PdIn4Bi3Sb [P-43m]
functional: r²SCAN+rVV10
formation energy: -0.01 eV/atom

monoclinic Cu₅InSe₄ [#4]
functional: r²SCAN+rVV10
volume: 19.2 Å³/atom

rhombohedral Ag₃Bi₂Cs₂Rb [#166]
functional: r2SCAN meta-GGA
computed band gap: 1.41 eV

trigonal AgCo₂Zr [#143]
functional: r2SCAN meta-GGA
density: 8.81 g/cm³
energy above competing phases: 76 meV/atom
cohesive energy: 4.61 eV/atom
states at Fermi level: 0.59 per eV per atom

tetragonal MnNb₂ [#136]
functional: r2SCAN meta-GGA
magnetic moment: 0.17 μB/atom

triclinic CKN [#1]
functional: r²SCAN, harmonic
lowest optical phonon at Γ (negative if imaginary) by r2SCAN: 42 cm⁻¹
highest phonon at Γ without the LO shift by r2SCAN: 2092 cm⁻¹
lowest phonon among the waves that double the cell (negative if imaginary) by r2SCAN: -16 cm⁻¹
top of the phonon spectrum by r2SCAN: 2164 cm⁻¹

trigonal Fe₂Mg₅O₈ [#164]
functional: HSE06 hybrid DFT
computed least direct gap: 3.39 eV
density: 3.79 g/cm³
energy above competing phases: 70 meV/atom

orthorhombic FeScSe₃ [#36]
functional: r²SCAN+rVV10
formation energy: -1.11 eV/atom

rhombohedral CrGaMoTe₄ [#160]
functional: r²SCAN+rVV10
formation energy: -0.32 eV/atom

orthorhombic HMgSiY [#62]
functional: r²SCAN+rVV10
formation energy: -0.60 eV/atom

tetragonal Co₅Ga₈ [#123]
functional: r2SCAN meta-GGA
remark: the magnetic order is undecided
largest atomic moment: 0.85 μB
magnetisation: 0.05 T
size of the spin polarisation at Fermi level: 14 %
lead of parallel spins over the best other order: -2 meV per magnetic atom

tetragonal As₂O₉Pd₂Rb₄ [#84], (120)-oriented surface
functional: r²SCAN+rVV10
remark: perhaps lowered by a distortion
surface energy: 0.31 J/m2

orthorhombic Se₄Tl₂W [#62]
functional: r2SCAN meta-GGA
density: 6.69 g/cm³
cohesive energy: 3.65 eV/atom

tetragonal La₃MnN₅ [#140]
functional: r2SCAN meta-GGA
computed band gap: 0.00 eV

triclinic NO₂ [#2]
functional: rev-vdW-DF2
formation energy: -0.18 eV/atom

orthorhombic Be₂CdO₃ [#36]
functional: r2SCAN meta-GGA
magnetic moment: 0.00 μB/atom

trigonal CuSbSeTe [#156]
functional: r²SCAN+rVV10
bulk modulus: 64 GPa

monoclinic AuCs₄InSn₃ [#9]
functional: HSE06 hybrid DFT
computed band gap: 0.86 eV

hexagonal FeGa₂NO₆Sc₂ [#186]
functional: r²SCAN+U
volume: 11.2 Å³/atom

monoclinic AsHfMg₂ [#10]
functional: r²SCAN+rVV10
formation energy: -0.51 eV/atom

MgBe2(CN2)3 [P-3c1]
functional: r2SCAN meta-GGA
formation energy: -0.51 eV/atom

hexagonal Co₃W [#187]
functional: r²SCAN+DMFT at 600 K with a fixed double counting
magnetic ions' share of the states at the poorer edge of the gap by DMFT, taken as 0 if there is no gap or a wide band sets it: 0.00 %

monoclinic H₇LuMgTi [#6]
functional: r²SCAN+rVV10
formation energy: -0.48 eV/atom

monoclinic HfO₅Pd₂ [#15]
functional: the learned potential PET-MAD, at its own relaxed structure and not DFT's
volume in a learned potential, at its own relaxed structure: 12.20 Å³ per atom
formation energy in a learned potential, at its own relaxed structures: -1.517 eV per atom
energy above rivals in a learned potential, at its own relaxed structures: 220 meV per atom

tetragonal Cu₂HfRuS₅ [#82]
functional: r²SCAN+rVV10
magnetic moment: 0.00 μB/atom

monoclinic AlGe₂N₃ [#9]
functional: r2SCAN meta-GGA
formation energy: -0.39 eV/atom

Ti3V10O16 [P1]
functional: r²SCAN+U
volume: 10.7 Å³/atom

Cu2ZnO4 [I41/amd]
functional: r²SCAN+U
computed band gap: 0.89 eV

orthorhombic AsB₄C₄Fe₂PSr₃ [#41]
functional: r2SCAN meta-GGA
bulk modulus: 105 GPa

monoclinic GeReV₈ [#10], (010)-oriented surface
functional: DFT (PBEsol)
surface energy: 2.75 J/m2

LiFeRh4Al6 [P4/mmm]
functional: DFT (PBEsol)
bulk modulus: 176 GPa

orthorhombic Ni₃Pd₅Se [#38]
functional: r2SCAN meta-GGA
density: 10.04 g/cm³
energy above competing phases: 76 meV/atom
cohesive energy: 4.14 eV/atom
states at Fermi level: 0.62 per eV per atom